According to DFT-HSE06, the H-H pair (H$_{\mathrm{i}}$–H$_{\mathrm{i}}$) in theta-alumina (charge +1, spin 1/2, about C1 symmetry, nucleus: O with 3 Al at 1.78 to 1.92 Å, 2.19 Å from the atom with the most spin) (remark: this charge is never the stable one) has a p-projected spin magnetization within the atom's PAW sphere of 0.033 electrons.
According to PBEsol ΔSCF on r2SCAN+rVV10 geometries, a surface Ni atom (bonded to 5 Si, and to Zn of the adsorbate; 0.1 Å below the adsorbate-free surface's top heavy atom) beside intact adsorbed ZnEt2 on clean NiSi(010) (Pnma setting, b the shortest axis) (adsorbate coverage of 0.44 per nm²) (remark: its lab check passed, but had no case like this; the thin slab distorts; the surface is metastable, as it has a lower form; at best metastable, as a reacted form is lower) has an E$_{B}$(Ni 2p3/2) − E$_{B}$(substrate Ni 2p3/2) of -0.70 eV.
According to PBE0-D3(BJ)/SMD//B3LYP-D4, Ge-O bond breaking by H2O in the water-solvated Ge(OH)$_{3}$-OGe(OH)$_{3}$ cluster model of GeO$_{2}$ (no additional explicit waters, 1 M etchant, direct pathway without adduct formation) (remark: this method missed its lab check) has an effective activation Gibbs energy at 25 °C (maximum rise above the lowest preceding minimum, reactants included) of 100.2 kJ/mol and a log10 of the reaction rate per bond in 1/s from the Eyring equation for pure water at 25 °C of -4.8.
At the r2SCAN+rVV10 level, a loss peak (mostly the O-H stretch of weakly hydrogen-bonded OH bonded to Si; the higher in wavenumber of 2 such) in the infrared difference spectrum (after less before, reacting groups only, field normal to the surface, 20 cm-1 line width) of the step O-HfBr3* + H → O-HfBr2* + HBr (earlier: HfBr4 binds at O-H and loses Br as HBr) on α-cristobalite SiO$_{2}$(101) surface with 4.9 single silanol groups per nm² (1.6 nm² supercell) (remark: such values missed their lab check in r2SCAN+rVV10; the product may have lower forms) shows a band position (harmonic approximation) of 3757 cm^-1.
At the RPBE on r2SCAN geometries level, Pt migration by the interstitial mechanism in ZrB2 (P6/mmm) (remark: not checked against measurements; may not be converged with the cell's size; a lower path may be missing) shows a solution energy at the highest saddle point, relative to bulk Pt of 11.23 eV.
At the RPBE on r2SCAN+rVV10 geometries level, single Cd atom on freestanding monolayer 1H-MoTe$_{2}$ with a V_Mo defect (remark: not checked against measurements; a trap on the path costs more to leave; assumes that the spin changes freely) shows a permeation barrier across the sheet, referenced to the landing site of 0.43 eV.
At the ωB97M-V//r2SCAN+rVV10 level, HCOOH adsorbed on aminated monoclinic HfO2(001), with 3.8 bridging NH2 and 3.8 bridging OH per nm² (coverage 0.95 per nm², reacted: split into CHO2 (on Hf) and H (on N), 1 O-H bond opened) (remark: not checked against measurements; the surface is metastable, as it has a lower form; other products may be lower) shows an adsorption energy of the reacted state relative to the gas-phase molecule (negative if exothermic) of -1.85 eV.
According to DFT-r2SCAN, normal Si-O bond near the interface of a-Y$_{2}$O$_{3}$ on a-SiO$_{2}$ (0.7 Å into the amorphous SiO2 from interface 1, total charge 0, reaction: among the atoms of Si-O + a free H atom, a step that breaks Y-O, Y-O and Si-O and forms Y-O, Y-O, Y-O and O-H) (remark: one path at one site in one model; a more direct path may be much lower; an end point may not be fully relaxed; may include a change elsewhere in the stack; not checked against measurements) has an energy of the transition state relative to the neutral site alone and a free H atom of 1.14 eV.
At the ωB97M-V/SMD//B3LYP-D4 level, W-N bond breaking by aqueous H$_{3}$PO$_{4}$ etchant on surface-oxidized W nitride (surface cluster model WO$_{2}$(OH)-NHWO$_{2}$OH) (3 extra explicit H2O, [etchant] = 1 M, incoming ligand coordinates to the metal first) (remark: this method missed its lab check; includes the metal's uptake of water; the metal may hold too few waters; forms with a further bridge, which can be much lower, were left out) shows an E$_{elec}$(RC) rel. to isolated reactants of -132.2 kJ/mol, an E$_{el}$(TS1) − E$_{el}$(separated reactants) for W–O bond formation with H transfer of -106.1 kJ/mol, a ΔE$_{el}$(INT1, bond intact, new non-aqua ligand on the metal) vs. separated reactants of -166.6 kJ/mol, an electronic energy of TS2 (W–O bond formation) relative to separated reactants of -140.3 kJ/mol, a ΔE$_{elec}$ (separated reactants → Int2, bond intact, new metal-bound group other than H2O) of -156.6 kJ/mol and an electronic energy of the product complex relative to the isolated reactants of -208.0 kJ/mol.
According to r2SCAN on HSE06 geometries, Pt on the Al site (Pt$_{\mathrm{Al}}$) in aluminum nitride (AlN) (charge 0, spin 3/2, about C3v symmetry, nucleus: Al with 4 N at 1.88 to 1.89 Å, 3.14 Å from the atom with the most spin, mean of 3 alike) (remark: the isotropic part lacks core polarization) has an isotropic hyperfine parameter a for ²⁷Al of -0.05 MHz and an axial part b of the aluminum-27 hyperfine interaction (A∥ = A$_{iso}$ + 2b) of 0.47 MHz.
At the HSE06 on r2SCAN geometries level, an O atom (bonded to 2 Ga and 2 Zn; to 1 In, 2 Ga and 1 Zn without the defect; 2.90 Å from the defect) at interstitial H (charge -1; as a hydroxyl; nearest metals Ga at 2.3 Å, Zn at 2.5 Å, Zn at 3.0 Å, In at 3.2 Å and Zn at 3.4 Å) in amorphous indium gallium zinc oxide with an atomic ratio of In:Ga:Zn = 1:3:2 (remark: such values missed their lab check; a learned potential made the glass; metals trap two of the electrons, and in HSE06 such forms are almost never as stable as charge +1) shows a nuclear quadrupole coupling constant C_Q of ¹⁷O of -3.42 MHz.
According to TASK on r2SCAN geometries, the 4H polytype of SiC (P6₃mc) with cadmium substituted for 2.78% of its carbon atoms (1.3×10²¹ dopants per cm³) (neutral dopants periodically arranged on hexagonal sites (4 Si neighbors, symmetry 3m), undoped lattice constants from r2SCAN, SOC omitted) (remark: not checked against measurements; another form is close in energy, and other methods may prefer it) has a calculated mean energy of the third-lowest impurity band in the gap (above the valence band edge) of 2.59 eV, a calculated bottom of the third-lowest impurity band in the gap (above the valence band edge) of 2.20 eV, a calculated top of the third-lowest impurity band in the gap (above the valence band edge) of 2.86 eV, a filling of the third-lowest impurity band in the gap of 21 %, a share on Cd of the third-lowest impurity band in the gap of 28 % and a share on Cd's neighbors of the third-lowest impurity band in the gap of 28 %.
According to DFT-PBEsol, the band of the antisymmetric Co-O stretch of O bonded to three Co and Mo (one mode per cell) at the reacting site after the step MoOCl4 → MoOCl3* + Cl* on adsorbate-free Co(0001) (0.8 nm² supercell) (remark: the product may have lower forms) has a mean bond distance of the stretching bonds of 1.949 Å.
According to HSE06 ΔSCF on r2SCAN geometries, a Ga atom (with a share of the trapped electrons; neighbours O at 1.86, 1.91 and 1.98 Å; nearest metal In at 2.62 Å; 2.75 Å from the defect) at an O vacancy holding one H (charge -1; as H on metal; the missing O was bonded to 2 In and 1 Ga; nearest metals In at 1.9 Å, In at 2.0 Å, Ga at 2.8 Å, In at 3.4 Å and In at 3.4 Å) in amorphous In-Ga oxide (In:Ga = 2:1) (remark: not checked against measurements; a learned potential made the glass; it may ionize in a larger cell; metals trap two of the electrons, and in HSE06 such forms are almost never as stable as charge +1; includes a lasting rearrangement of the glass; without the cell's charged background, about 0.2 eV higher per unit of positive charge) has a Ga 2p binding energy relative to the average for gallium in the defect-free film of -0.73 eV.
According to TASK, interstitial hydrogen near the interface of a HfO$_{2}$ layer on Ga-terminated GaAs(001) (0.7 Å into the amorphous HfO2 from interface 2, the lower cation-terminated (001) face of GaAs against HfO2, bonded to 1 O at charge +1, bonded to 1 O at charge -1) (remark: one site in one model; one charge is only metastable; the H stays a proton, with its electrons on the stack's own atoms; the same calculation in HSE06 missed its lab check) has an ε(+1/0) − E$_{VBM}$, GaAs of 1.97 eV.
According to DD-r2SCAN, the Ga-F pair (Ga$_{\mathrm{Sn}}$–F$_{\mathrm{O}}$) in rutile tin dioxide (P4$_{2}$/mnm, no. 136) (most favourable atomic arrangement for each defect charge) (remark: the supercell may bias an open shell's anisotropy; not checked against measurements) has a P$_{min}$ (q = +1, E$_{F}$ at VBM), lowest principal value of the elastic dipole tensor P$_{ij}$ (P > 0 for expansion) of -14.8 eV, a P$_{2}$ (principal elastic dipole components ordered P$_{1}$ ≤ P$_{2}$ ≤ P$_{3}$, positive = expansive), q = +1, E$_{F}$ = E$_{VBM}$ of -4.3 eV and a highest principal component of the elastic dipole tensor, P$_{max}$ (charge state +1, Fermi level at the valence band maximum, positive for expansion of the host) of 7.7 eV.
At the DD-r2SCAN level, the vacancy-Sn pair (Vac$_{\mathrm{Zn}}$–Sn$_{\mathrm{Ga}}$) in IGZO (InGaZnO$_{4}$) (P2/m, no. 10) (cation-ordered cell, M = 1 μB at charge 0, M = 0 μB at charge -1) (remark: one charge is never the lowest (negative U); such barriers missed their lab check, and real ones can be far lower) shows a classical electron capture barrier at charge 0 from the configuration coordinate diagram of 0.34 eV, a non-radiative electron-capture barrier by Marcus theory, starting from charge state 0 of 0.43 eV and a ΔE$_{b}$ for h⁺ capture (Marcus), initial charge state -1 of 0.03 eV.
At the rev-vdW-DF2 level, the band of the bend of OH bonded to three Mg (the 2nd highest in wavenumber of 4 such; one mode per cell) at the reacting site after the step O-H* + Hf(NMe2)4 → O-Hf(NMe2)3* + HNMe2 on hydroxylated MgO(111), with 13.1 bridging OH per nm² (0.9 nm² supercell) (remark: such values missed their lab check in r2SCAN+rVV10; the product may have lower forms) shows a band position (harmonic approximation) of 853 cm^-1.
According to rev-vdW-DF2, cleavage of Si$_{2}$H$_{6}$* into SiH$_{3}$SiH$_{2}$* + H* on a tetragonal MoSi$_{2}$(112) slab terminated by Si and pre-covered by 4.0 PF$_{3}$ per nm² (1.24 nm² surface supercell) (remark: this method missed its lab check on clean surfaces' barriers; the layer has a lower arrangement that the search missed; the surface itself rearranges; counts from the reactant's rearranged layer; the top may be too high, as its layer is in a higher form than the reactant's; the search may have missed a lower arrangement of the layer; it binds differently on the clean surface) has a transition-state energy relative to that on the clean surface, both referenced to the gas phase of -0.03 eV.
According to a mean-field microkinetic model on r2SCAN+rVV10//rev-vdW-DF2 (worse than guessing on published processes), NiSi$_{2}$ by thermal atomic layer deposition, Ni(EtCp)2, Si$_{2}$H$_{6}$ (AB sequence), on Si-terminated NiSi$_{2}$(111) (doses: 10 Pa for 2 s then 100 Pa for 10 s, with 5 s purges) (remark: this model missed its lab check; growth from the precursor alone may be false; the model has no sink for the precursor's carbon, so any that stays limits growth; no sign that the precursor is stable; saturation is unsure, as dense layers rebuild the surface; the window has gaps; a dose's limit may be the assumed depth at some temperatures) has a maximum ALD window temperature in a 50–400 °C scan of 325 °C.
According to rev-vdW-DF2//r2SCAN+rVV10, the reaction H2S(g) → SH* + H* (dissociative adsorption; SH goes to the Ge adatom and H to the Ge rest atom) at an adatom and the nearest rest atom (bare Ge and bare Ge) on clean Ge(111)-(2×2) with adatoms (surface cell area 1.66 nm²) (remark: not checked against measurements) has a binding energy before reaction (negative if bound) of -0.27 eV and an energy of reaction, from isolated reactants to product of -0.84 eV.
According to rev-vdW-DF2, the reaction Co(acac)2* → Co(CH3C(O)CC(CH3)O)(acac)* + H* on Co/Si-terminated CoSi2(110) (acac: acetylacetonate) (remark: this method puts whole depositions too far uphill) has a ΔE$_{rxn}$ (species adsorbed separately) of 0.56 eV.
According to PBEsol on HSE06 geometries, the Li-In pair (Li$_{\mathrm{Ga}}$–In$_{\mathrm{Ga}}$) in gallium nitride (GaN) (charge 0, spin 1, about C1 symmetry, nucleus: Ga with 4 N at 1.92 to 1.94 Å, 1.94 Å from the atom with the most spin) has an e²qQ/h for ⁶⁹Ga of 9.79 MHz and a N↑ − N↓ in the atom's Voronoi cell of -0.001 electrons.
At the RPBE//rev-vdW-DF2 level, the reaction N2H4* → NH2NH* + H* on Rh(111) precovered with 1.3 (Cp) per nm² (1.57 nm² cell) (remark: the clean surface's cell may differ in width) shows a transition-state energy relative to that on the clean surface, both referenced to the gas phase of 0.18 eV.